First-principles data

With DFT (r2SCAN), we obtain for Al4Co2Fe in #139 (remark: doubtful) an elastic stiffness coefficient c13 of 78.03 GPa, an elastic stiffness coefficient c33 of 228.5 GPa, an elastic stiffness coefficient c44 of 117.3 GPa, a maximum atom-resolved spin moment of 1.517 μ_B, a Poisson's ratio (Hill) of 0.192 and a longitudinal wave velocity of the polycrystalline aggregate of 7.243 km s⁻¹. Calculations on Ga3BP4 in P-4m2 with DFT (r2SCAN) yield an elastic stiffness coefficient c13 of 66.55 GPa, an elastic stiffness coefficient c33 of 185.3 GPa, an elastic stiffness coefficient c44 of 83.85 GPa, a Poisson's ratio (Hill) of 0.222, an empirically estimated Vickers hardness of 10.49 GPa and a longitudinal wave velocity of the polycrystalline aggregate of 6.981 km s⁻¹. With HISS+SOC, we obtain for GaHg2AgS4 in #121 an elastic stiffness coefficient c13 of 59.53 GPa, an elastic stiffness coefficient c33 of 81.71 GPa, an elastic stiffness coefficient c44 of 30.45 GPa, a Poisson's ratio (Hill) of 0.356, a longitudinal wave velocity of the polycrystalline aggregate of 3.924 km s⁻¹ and a S-wave velocity of the polycrystalline material of 1.857 km s⁻¹. With DFT-PBEsol, we obtain for LaNiCuZn in R3m an elastic stiffness coefficient c13 of 52.46 GPa, an elastic stiffness coefficient c33 of 120.1 GPa, an elastic stiffness coefficient c44 of 23.12 GPa, a Drude plasma energy ħω_p averaged over directions of 4.500 eV, a Drude ħω_p (ab-plane component) of 5.035 eV and a ħω_p,c of 3.170 eV. Calculations on GaYN2 in #115 with DFT-PBEsol yield an elastic stiffness coefficient c13 of 120.1 GPa, an elastic stiffness coefficient c33 of 171.8 GPa, an elastic stiffness coefficient c44 of 26.48 GPa, a Poisson's ratio (Hill) of 0.391, a longitudinal wave velocity of the polycrystalline aggregate of 5.816 km s⁻¹ and a S-wave velocity of the polycrystalline material of 2.464 km s⁻¹. With hybrid DFT (HSE06), we obtain for Ni3CoLu2 in #166 an elastic stiffness coefficient c13 of 107.0 GPa, an elastic stiffness coefficient c33 of 195.4 GPa, an elastic stiffness coefficient c44 of 32.28 GPa, a maximum atom-resolved spin moment of 1.843 μ_B, a Poisson's ratio (Hill) of 0.382 and a longitudinal wave velocity of the polycrystalline aggregate of 3.434 km s⁻¹. Calculations on In2Al2PSb3 in P-4m2 with hybrid DFT (HSE06) yield an elastic stiffness coefficient c13 of 41.23 GPa, an elastic stiffness coefficient c33 of 84.13 GPa, an elastic stiffness coefficient c44 of 38.86 GPa, a Poisson's ratio (Hill) of 0.267, an empirically estimated Vickers hardness of 4.627 GPa and a longitudinal wave velocity of the polycrystalline aggregate of 4.503 km s⁻¹. With rVV10, we obtain for ScNa2O6Cl in #148 an elastic stiffness coefficient c13 of 69.55 GPa, an elastic stiffness coefficient c33 of 213.0 GPa, an elastic stiffness coefficient c44 of 66.03 GPa, a Poisson's ratio (Hill) of 0.255, a longitudinal wave velocity of the polycrystalline aggregate of 7.857 km s⁻¹ and a S-wave velocity of the polycrystalline material of 4.507 km s⁻¹.